SrNbNO2 in I4cm by TPSS (remark: doubtful: the pseudopotential, basis or grid may have caused an error) -> E_form -2.22 eV atom⁻¹
Ag8Pt in I4/mmm, #139 by SOGGA (remark: doubtful: it includes the strain energy of another functional's geometry) -> E_form 0.02 eV atom⁻¹
Sc3BiSe6 in P21/m by DFT (LDA) (remark: doubtful: it includes the strain energy of another functional's geometry) -> E_form -1.34 eV atom⁻¹
ordered MgS0.5Te0.5 in I-42d, #122 by TM (remark: doubtful: it includes the strain energy of another functional's geometry) -> E_form -1.13 eV atom⁻¹
C6GeSi5Sn2 in R3m, #160 by DFT-r2SCAN -> E_form 0.28 eV atom⁻¹
Al4ScY5 in P4/mmm, #123 by DFT-HSE06 (remark: doubtful: it includes the strain energy of another functional's geometry) -> E_form -0.39 eV atom⁻¹
NbRbS3 in Cmc21, #36 by DFT-r2SCAN (remark: doubtful: it includes the strain energy of another functional's geometry) -> E_form -1.28 eV atom⁻¹
N2TaW in Pc, #7 by DFT-PBEsol -> E_form -0.82 eV atom⁻¹
AuMgZn2 in I4/mmm, #139 by DFT-r2SCAN -> E_form -0.26 eV atom⁻¹
Fe2MoPt3 in P4/mmm, #123 by PET-OMat-S (machine-learned potential) -> E_form -0.25 eV atom⁻¹
PbCd3Se4 in Cm by PET-MAD-S 1.6 (machine-learned potential) -> E_form -0.67 eV atom⁻¹
InAl2P3 in Cc by WC (remark: doubtful: it includes the strain energy of another functional's geometry) -> E_form -0.48 eV atom⁻¹
Cu2Ir5 in Immm, #71 by MS-B86bl (remark: doubtful: it includes the strain energy of another functional's geometry) -> E_form 0.11 eV atom⁻¹
CaO4Ti2 in Cmcm, #63 by DFT-PBEsol -> E_form -3.07 eV atom⁻¹
AgSc4Zn5 in P4/mmm, #123 by r²SCAN+SOC (remark: doubtful: it includes the strain energy of another functional's geometry) -> E_form -0.34 eV atom⁻¹
Na2HOBr in P21/m by DFT-PBEsol -> E_form -1.49 eV atom⁻¹
NbPtSeSn2Te7 in Pm, #6 by SCAN (remark: doubtful: it includes the strain energy of another functional's geometry) -> E_form -0.24 eV atom⁻¹
Fe4Ge2Zr in P42/mnm, #136 by rMS-RPBEl (remark: doubtful: it includes the strain energy of another functional's geometry) -> E_form -0.29 eV atom⁻¹
CdHgSTe3Zn2 in Amm2, #38 by MACE-MPA-0 (machine-learned potential) -> E_form -0.43 eV atom⁻¹
Ba4Nb2O9 in P63/m, #176 by DFT (LDA) (remark: doubtful: it includes the strain energy of another functional's geometry) -> E_form -3.19 eV atom⁻¹
AuLa2Si2Zn in P-6m2, #187 by PET-OMAD-S (machine-learned potential) -> E_form -0.76 eV atom⁻¹
ordered Sr4Te1.5Se1.5 in C2/m, #12 by DFT-r2SCAN -> E_form -1.83 eV atom⁻¹
CuHfSc in I4mm, #107 by MS-B86bl (remark: doubtful: it includes the strain energy of another functional's geometry) -> E_form -0.10 eV atom⁻¹
InScTe3 in Cmc21, #36 by MACE-MPA-0 (machine-learned potential) (remark: doubtful: it includes the strain energy of another functional's geometry) -> E_form -0.77 eV atom⁻¹